First-principles data

With HSE06-D3(BJ)//r²SCAN+rVV10 with a CCSD(T) cluster correction, we obtain for the reaction O-SiH(NMe2)(OH)* + H2O → O-SiH(OH)2* + HNMe2 (co-reactant's ligand exchange; following O-H* + SiH(NMe2)3 → O-SiH(NMe2)2* + HNMe2 and then O-SiH(NMe2)2* + H2O → O-SiH(NMe2)(OH)* + HNMe2; the grafted Si is bonded to one O of the surface) on α-cristobalite SiO2(101) with 4.9 single silanols per nm² (1.63 nm² cell) (remark: r2SCAN+rVV10 missed its lab check on barriers; a higher saddle may lie on the way) an activation barrier (from the adsorbed state) of 0.90 eV and a transition-state energy (relative to the separated reactants) of 0.06 eV.
Calculations on calcium diffusing by the vacancy mechanism in RuAl (ruthenium aluminide) (Pm-3m) (occupying the Ru lattice site, associated with a missing Ru atom) with PBEsol on r²SCAN geometries (remark: not checked against measurements) yield a solute-vacancy binding energy (positive if they attract) of 0.36 eV.
With PBEsol ΔSCF on r²SCAN geometries, we obtain for a nearest-neighbor V_{O}–H_{i} pair in cubic scandium oxide (Ia-3) (charge +1, atom: Sc with 5 O at 2.04 to 2.14 Å and 1 H at 2.17 Å, 2.2 Å from the defect) (remark: such values missed their lab check, which had only other elements; the H fills the vacancy) a core-level Sc 2p binding-energy shift (relative to the same site in the perfect crystal) of 0.23 eV and a core-level Sc 2p binding-energy shift (relative to the mean over Sc's sites in the perfect crystal) of 0.21 eV.
Calculations on polar Pca2₁ Hf0.25Zr0.75O2 containing Sr on 3.12% of cation sites together with compensating O-site vacancies on 1.56% of O sites (stress-free, single Zr24Hf7SrO63 special quasirandom structure, collective polarization reversal through the nonpolar tetragonal intermediate) with LDA (remark: the same calculation in r2SCAN+rVV10 missed its lab check; real films switch at far lower fields) yield an intrinsic coercive field from the path's steepest slope (forward) of 8.9 MV/cm and an intrinsic coercive field from the path's steepest slope (backward) of 5.6 MV/cm.
With r²SCAN, we obtain for the He_{i} defect in Mo3Al intermetallic (Pm-3n) (most favorable position, He surrounded by 3 Mo and 2 Al atoms) a shortest He-Mo distance of 1.90 Å, a shortest He-Al distance of 2.27 Å and a distance of He from the nearest ideal Mo site of 1.75 Å.
Calculations on RP-phase Sr5Ti4O13 with 1 Zr_Ti per 2 f.u. (fully relaxed, space group P1) with PBEsol (remark: not checked against measurements) yield a lowest zone-center optical phonon (44-atom cell, no LO-TO splitting) of 31 cm-1 and a highest zone-center optical phonon (44-atom cell, no LO-TO splitting) of 816 cm-1.
With BEEF-vdW on rev-vdW-DF2 geometries, we obtain for an ordered monolayer of the thiol C11H22S (R-SH → RS* + ½ H2, R = undec-10-enyl) on unmodified NiAl (110) surface (3.46 molecules/nm², 2 per cell) (remark: not checked against measurements) a reaction energy per molecule (from the uncoated surface and the gas, negative if favourable) of -1.44 eV and a work function of the uncoated surface of 4.91 eV.
With r²SCAN+rVV10, we obtain for the reaction Ni* + Htfac(g) → Ni(tfac)* + H* (on O) (tfac = trifluoroacetylacetonate) at a top Ni atom (originally bonded to 5 O) on bare NiO(100) (1.38 nm² cell) (remark: not checked against measurements) a reaction energy of the ligand's uptake of -1.71 eV.
With rev-vdW-DF2, we obtain for the reaction MoCpN* + H* → MoN* + CpH* on Mo/N-terminated β-Mo2N(001) (remark: this method puts whole depositions too far uphill) a reaction energy (each species adsorbed separately) of 0.52 eV.
Calculations on a Ge atom (bonded to 2 Si at 2.41 to 2.49 Å and 1 Ge at 2.47 Å; 2.0 Å from the defect's centre; 6.2 Å into the Si0.5Ge0.5 from the interface) at a Ge vacancy (charge -1; spin moment 1 μB; 4.9 Å into the Si0.5Ge0.5 from the interface) in a stack of heteroepitaxial Si0.5Ge0.5 on Si(001) constrained to the substrate's in-plane lattice constant with HSE06 ΔSCF (remark: atoms' shifts narrowly missed their lab check; one small model of the interface; the mean of any spin-split line) yield a core-level Ge 2p binding-energy shift (relative to the mean line inside the Si0.5Ge0.5 without the defect) of -0.83 eV.
Calculations on an O atom (bonded to 2 In and 1 Zn; 3.99 Å from the defect) at an O vacancy (charge +2; the missing O was bonded to 4 In; nearest metals In at 2.2 Å, In at 2.5 Å, In at 2.5 Å, In at 2.6 Å and In at 3.1 Å) in amorphous In-Ga-Zn-O (In:Ga:Zn = 4:1:1) with LAK on r²SCAN geometries (remark: such values missed their lab check; a learned potential made the glass) yield a quadrupole coupling C_Q of ¹⁷O of 5.32 MHz.
With r²SCAN, we obtain for the Mn_{Al} defect in AlN (aluminum nitride) (net magnetization 2 μB (q = +2), 3 μB (q = +1)) a mass-weighted displacement ΔQ between the charge states (+2/+1) of 1.07 amu^½ Å and a largest displacement of an atom between the charge states (+2/+1) of 0.12 Å.
With r²SCAN, we obtain for Al on La's site next to N on O's site in hexagonal La2O3 (P-3m1) (charge +2, at a 4-fold site of O, C1 symmetry, atom: the defect's N, with 1 O, 1 Al and 2 La as neighbours) a single-atom (Einstein) wavenumber (stiffest axis, with all other atoms held) of 779 cm-1, a single-atom (Einstein) wavenumber (middle axis, with all other atoms held) of 516 cm-1 and a single-atom (Einstein) wavenumber (softest axis, with all other atoms held) of 251 cm-1.
Calculations on a C atom (in C5H7O2; bonded to O and 2 C; one of 2 alike) of reacted acetylacetone (enol) (split into C5H7O2 (on Al) and H (on O)) on pristine am-Al2O3 surface (at a coverage of 0.90/nm²) with HSE06 ΔSCF on r²SCAN+rVV10 geometries (remark: not checked against measurements; one small patch, and a learned potential made the glass; other products may be lower; less sure, as electrons probably drifted into a level that the hole pulls down) yield a core-level C 1s binding-energy shift (relative to C bonded to O and 2 C in gaseous Hacac, C-O 1.25 Å, C-C 1.43 to 1.50 Å) of 0.52 eV.
With r²SCAN + one-dimensional multiphonon theory with HSE06 coupling, we obtain for a nearest-neighbor Al_{Si}–V_{N} pair in β-silicon nitride (N site surrounded by 3 Si atoms averaging 1.73 Å away, m_tot(q = 0) = 0 μB, m_tot(q = -1) = 1 μB) (remark: other routes probably dominate; such values missed their lab check badly, and real capture can be far faster) a direct multiphonon capture cross-section at 300 K (hole capture at charge -1) of 8.4e-21 cm².
With HISS, we obtain for the H_{i} defect in ZnSe (zinc selenide) (net magnetization 1 μB (q = 0), 0 μB (q = -1)) (remark: one charge is never the lowest (negative U); one vibration describes it poorly; such values missed their lab check) a Huang Rhys factor (charge 0, from the geometry of charge -1) of 71, an effective phonon energy (charge 0, along the 0/-1 configuration coordinate) of 14 meV, a Huang Rhys factor (charge -1, from the geometry of charge 0) of 56, an effective phonon energy (charge -1, along the 0/-1 configuration coordinate) of 19 meV, an emission width at 0 K (electron capture at charge 0) of 0.19 eV and an emission width at 0 K (hole capture at charge -1) of 0.21 eV.
Calculations on the Te primary knock-on atom (PKA) in Sb2Te3 (antimony telluride) (tetradymite-type host, struck atom bonded to 3 Sb, 140-atom supercell, 0 K, lattice from r2SCAN+rVV10, kick about 3° from [000-1], 121° from a neighbour bond, straight-line path 2.2 Å from the Sb atom 4.8 Å ahead, one MD trajectory after a 10.9 eV recoil) with r²SCAN molecular dynamics yield a potential energy over the perfect crystal's (at 78.57 fs) of 5.92 eV, a potential energy over the perfect crystal's (at 121.07 fs) of 5.85 eV, a potential energy over the perfect crystal's (at 179.05 fs) of 8.43 eV, a potential energy over the perfect crystal's (at 261.55 fs) of 8.58 eV, a potential energy over the perfect crystal's (at 396.55 fs) of 7.12 eV and a potential energy over the perfect crystal's (at 591.55 fs) of 6.86 eV.
Calculations on W substituting for C at the Lomer dislocation in C (carbon) (Fd-3m) (Burgers vector 1/2⟨110⟩, line along ⟨110⟩, glide plane (001), core structure: 5/7 ring, one defect per 10.1 Å of line) with r²SCAN (remark: the crystal between the cell's cores is strongly sheared) yield a distance from W to its nearest atom (in the bulk, charge 0) of 1.86 Å, a Löwdin charge of W (in the bulk, charge 0) of 0.85 e, a Hirshfeld moment of W (in the bulk, charge 0) of 1.30 μB and a relaxation volume (in the bulk, charge 0) of 15.5 Å³.
Calculations on O at a subsurface interstitial site of Si-terminated tetragonal MoSi2(112) (least strongly bound atom of the O adlayer (9.7 nm⁻², 8 per cell), lowest-energy site at a depth of 2.15 to 4.3 Å, other adatoms remaining on the surface) with r²SCAN+rVV10 on rescaled rev-vdW-DF2 geometries (remark: the same calculation in rev-vdW-DF2 missed its lab check on pure metals; the layer reconstructs the surface, and other reconstructions may be lower; reference state: metastable, as a structure with another adatom moved lies lower) yield an energy relative to O on the surface of 4.04 eV.
With r²SCAN on r²SCAN+rVV10 geometries, we obtain for a Cl atom (in Cl2MoO2; bonded to Mo; one of 2 alike) of reacted MoO2Cl2 (inserted into a surface Ge-Ge bond) on Ge(100)-(2×1) with two H atoms per dimer, one at each end (at a coverage of 0.78/nm²) (remark: other products may be lower; less sure, as electrons probably drifted into a level that the hole pulls down) a Bader charge of Cl (with the core hole, counting its charge) of 0.06 e and an adsorbate's gain of Bader electrons with the core hole (which overstates the charge transfer) of 0.34.
With optB88-vdW//rev-vdW-DF2, we obtain for RuCl4* + Si* → RuCl3* + SiCl* on Ru(0001) (11.8 Si/nm² precoverage) (cell cross-section 1.02 nm^2) (remark: the same calculation in rev-vdW-DF2 missed its lab check on clean surfaces' barriers; it may split as it lands; the layer has a lower arrangement that the search missed; the barrier may be too high, as the path starts above the reactants' lowest state; the surface itself rearranges; a lower path, on which other bonds change too, may exist; only an estimate, as no saddle converged) an activation barrier from the separately adsorbed reactants of 1.53 eV.
Calculations on an O atom (neighbours Ga at 1.87 Å (which has 4 O), Ga at 1.89 Å (5 O), Ga at 1.99 Å (5 O)) in amorphous indium gallium oxide with an atomic In:Ga ratio of 1:5 (melt-quench model no. 5, without defects) with r²SCAN (remark: not checked against measurements; a learned potential made the glass) yield an initial-state O 1s binding-energy shift (relative to its element's mean in the defect-free film) of -0.06 eV.
With HSE06, we obtain for a nearest-neighbor S_{C}–V_{C} pair in 4H-silicon carbide (ground-state structure at each charge state q) (remark: not checked against measurements) a relaxation volume (charge +2, Fermi level at the valence band top) of 7.6 Å³, a relaxation volume (charge +2, Fermi level at the conduction band bottom) of 8.4 Å³, a slope of the formation energy with tensile biaxial strain in the (001) plane (charge +2, Fermi level at the valence band top) of -163 meV/%, a slope of the formation energy with tensile strain under uniaxial stress along [100] (charge +2, Fermi level at the valence band top, minimum over orientations) of -89 meV/% and a slope of the formation energy with tensile strain under uniaxial stress along [100] (charge +2, Fermi level at the valence band top, maximum over orientations) of -16 meV/%.
Calculations on one impact of a neutral 25 eV Ar atom on uncovered (-111) face of ZrO2 in the monoclinic phase (normal incidence, impact line 0.79 Å from an O atom 1.2 Å below the top and 1.61 Å from a Zr atom 1.2 Å below the top, slab at 0 K, at peak force on the projectile) with RPBE on r²SCAN geometries (remark: not checked against measurements; one trajectory, not a mean) yield a potential energy (relative to the slab at rest and the projectile far away) of 12.65 eV.
Calculations on the transition state of the gas-phase protolysis BBr3 + PH3 → BBr2PH2 + HBr (singlet path) with ωB97X-D3(BJ) yield a H-Br distance (forming bond) of 1.65 Å and a H-Br Mayer bond order (forming bond) of 0.53.
With r²SCAN with semicore states, we obtain for an In atom (bonded to 5 O at 2.06 to 2.28 Å) in amorphous indium zinc oxide with an atomic In:Zn ratio of 1:3 (melt-quench model no. 5, without defects) (remark: such values missed their lab check, which had only other elements; a learned potential made the glass) a quadrupole coupling C_Q of ¹¹⁵In of -253 MHz.
With HSE06-D3(BJ)//r²SCAN+rVV10, we obtain for the reaction InCH3(g) → InCH3* (adsorption of a growth species) on clean InAs(001) β2(2×4) (periodic surface cell, 2.96 nm²) (remark: not checked against measurements) an adsorption energy (negative if bound) of -2.03 eV.
With PBEsol on HSE06 geometries, we obtain for a nearest-neighbor Zr_{In}–V_{In} pair in bixbyite indium oxide (Ia-3) (charge -1, spin 1/2, on the In site with 6 O at a mean 2.18 Å and the In site with 6 O at a mean 2.19 Å, about C1 symmetry, nucleus: In with 6 O at 2.06 to 2.30 Å, 2.3 Å from the atom with the most spin) (remark: this charge is never the stable one) a quadrupole coupling eQVzz/h of ¹¹⁵In of 99.7 MHz and a net spin on the atom (in its Voronoi cell) of -0.005 electrons.
With RPBE//rev-vdW-DF2, we obtain for the reaction Rh(acac)(cod)* → Rh(cyclo[CH2CH2CHCHCH2CHCHCH])(acac)* + H* on Rh(211) precovered with 7.9 NH per nm² (1.78 nm² cell, acac: acetylacetonate, cod: 1,5-cyclooctadiene) (remark: the surface itself rearranges; any barrier to entering the layer is left out) an energy of the transition state relative to the gas-phase reactant of 2.15 eV.
With ωB97M-V/SMD//B3LYP-D4, we obtain for the aqueous-phase reaction between H2O and AlCl2(PH2)(H2O) forming PH3 and AlCl2(OH)(H2O) (purely implicit solvation in pure water, undissociated molecules at 1 M) (remark: checked against only a few measurements) a Gibbs energy of reaction at 25 °C of -90.6 kJ/mol and an electronic energy of reaction of -73.3 kJ/mol.
Calculations on gaseous TeMePh (name: methyl(phenyl)tellurium) with G0W0@ωB97X-D3(BJ)//ωB97X-D3(BJ) yield a binding energy of occupied level 1 (counted from the highest, with levels of like energy grouped) of 7.4 eV.
With LAK on r²SCAN geometries, we obtain for diamond (Fd-3m) with B on 0.781% of the C sites (1.4×10²¹ cm⁻³) (periodic array of neutral dopants, at the undoped r2SCAN lattice, no spin-orbit coupling) (remark: not checked against measurements) a shift of the valence band edge on doping (aligned at the host's cores) of 0.175 eV, a spectral weight kept by the valence band edge of 94 %, a share of the valence band edge on B of 3.3 %, a shift of the conduction band edge on doping (aligned at the host's cores) of 0.063 eV, a spectral weight kept by the conduction band edge of 99 % and a share of the conduction band edge on B of 0.4 %.